- AsB2P in I-42d: Hartree-Fock average volume per atom 12.8 Å^3/atom
- MgSe2Sn in C2/m: r2SCAN meta-GGA average volume per atom 24.1 Å^3/atom